{"compound": "Nb2Ga", "space_group": "P4_2/mnm", "method": "r2SCAN meta-GGA", "unscreened plasma energy of free electrons [eV]": 2.28, "lowest plasmon [eV]": 19.42, "plasmonic quality −ε1/ε2 at 633 nm": 0.20, "sunlight absorbed by an opaque piece [%]": 37, "daylight through a 10 nm film [%]": 19, "width of hyperbolic range [eV]": 0.00}
{"compound": "Rb3Li2GaF9", "space_group": "P-3m1", "method": "r2SCAN meta-GGA", "unscreened plasma energy of free electrons [eV]": 0.76, "least unscreened plasma energy over polarisations [eV]": 0.03, "lowest plasmon [eV]": 1.20, "width of clear window above plasmon [eV]": 10.01, "sunlight absorbed by an opaque piece [%]": 90, "daylight through a 10 nm film [%]": 100}
{"compound": "Hf3Cu2Zn4", "space_group": "C2/m", "method": "r2SCAN meta-GGA", "unscreened plasma energy of free electrons [eV]": 4.56, "least unscreened plasma energy over polarisations [eV]": 3.85, "lowest plasmon [eV]": 15.84, "plasmonic quality −ε1/ε2 at 633 nm": 0.30, "sunlight absorbed by an opaque piece [%]": 43, "daylight through a 10 nm film [%]": 33}
{"compound": "Cu2ScSb2O4Se2", "space_group": "I4/mmm", "method": "r2SCAN+rVV10", "unscreened plasma energy of free electrons [eV]": 2.05, "least unscreened plasma energy over polarisations [eV]": 0.58, "lowest plasmon [eV]": 1.24, "width of clear window above plasmon [eV]": 0.72, "sunlight absorbed by an opaque piece [%]": 67, "daylight through a 10 nm film [%]": 53}
{"compound": "HfZr3Au2", "space_group": "P4mm", "method": "r2SCAN meta-GGA", "unscreened plasma energy of free electrons [eV]": 3.55, "least unscreened plasma energy over polarisations [eV]": 3.19, "lowest plasmon [eV]": 13.33, "sunlight absorbed by an opaque piece [%]": 42, "daylight through a 10 nm film [%]": 20, "width of hyperbolic range [eV]": 0.00}
{"compound": "Ti2MoMn3", "space_group": "P4/mmm", "method": "r2SCAN meta-GGA", "unscreened plasma energy of free electrons [eV]": 4.72, "least unscreened plasma energy over polarisations [eV]": 4.18, "lowest plasmon [eV]": 10.53, "sunlight absorbed by an opaque piece [%]": 40, "daylight through a 10 nm film [%]": 12, "width of hyperbolic range [eV]": 0.00}
{"compound": "PrPdIn", "space_group": "P-62m", "method": "r2SCAN meta-GGA", "unscreened plasma energy of free electrons [eV]": 3.47, "least unscreened plasma energy over polarisations [eV]": 2.92, "lowest plasmon [eV]": 11.78, "sunlight absorbed by an opaque piece [%]": 44, "daylight through a 10 nm film [%]": 25, "width of hyperbolic range [eV]": 0.00}
{"compound": "Fe3Rh2", "space_group": "I4/mmm", "method": "r2SCAN meta-GGA", "unscreened plasma energy of free electrons [eV]": 5.67, "least unscreened plasma energy over polarisations [eV]": 5.52, "lowest plasmon [eV]": 8.69, "sunlight absorbed by an opaque piece [%]": 40, "daylight through a 10 nm film [%]": 17, "width of hyperbolic range [eV]": 0.00}
{"compound": "LuRuGa2", "space_group": "P2_1/m", "method": "r2SCAN meta-GGA", "unscreened plasma energy of free electrons [eV]": 3.56, "least unscreened plasma energy over polarisations [eV]": 3.20, "lowest plasmon [eV]": 16.65, "sunlight absorbed by an opaque piece [%]": 46, "daylight through a 10 nm film [%]": 25, "width of hyperbolic range [eV]": 0.00}
{"compound": "Hf15Zr", "space_group": "P-6m2", "method": "r2SCAN meta-GGA", "unscreened plasma energy of free electrons [eV]": 4.10, "lowest plasmon [eV]": 9.22, "sunlight absorbed by an opaque piece [%]": 42, "daylight through a 10 nm film [%]": 17, "width of hyperbolic range [eV]": 0.00, "mean interband ε2 from 800 to 2500 nm": 30}
{"compound": "Zr2AuAl", "space_group": "I4/mmm", "method": "r2SCAN meta-GGA", "unscreened plasma energy of free electrons [eV]": 5.18, "least unscreened plasma energy over polarisations [eV]": 4.21, "lowest plasmon [eV]": 15.07, "plasmonic quality −ε1/ε2 at 633 nm": 0.04, "sunlight absorbed by an opaque piece [%]": 42, "daylight through a 10 nm film [%]": 34}
{"compound": "Ti8Al4C3O", "space_group": "P-3m1", "method": "r2SCAN meta-GGA", "unscreened plasma energy of free electrons [eV]": 3.28, "least unscreened plasma energy over polarisations [eV]": 1.03, "lowest plasmon [eV]": 16.60, "sunlight absorbed by an opaque piece [%]": 48, "daylight through a 10 nm film [%]": 27, "width of hyperbolic range [eV]": 0.00}